Computed values

PBEsol run on V5Ru6Zn (Cmmm), (010) surface, 18.9 Å film finished: surface energy = 3.0 J/m^2
r2SCAN+D3(BJ) run on RuLaSbO6(11-20) (P312), t_film = 5.3 Å (remark: doubtful: it includes the strain energy of another functional's geometry) finished: surface energy = 1.2 J/m^2